DFT results

We ran OFR2 on ZnPd$_2$Ag (space group Fm$\bar{3}$m, cubic) (using the MgPd$_2$Ag cell parameters) and found that its mean density of states in a window of roughly ±0.2 eV centred on E$_F$ is 0.211 states/eV per atom and its mean Fermi speed is 8.754 10⁵ m/s.